First-principles data

optB88-vdW gives a free-standing 2D crystal of Hf3S2SeTe3 in P31m (2 ML) (remark: doubtful) a VBM depth below vacuum of 4.9 eV.

PBEsol+SOC gives a (001)-oriented surface of Mg2CuAs2O8 in P-1 (6.2 Å slab) a net spin moment of 0.1 μB/atom.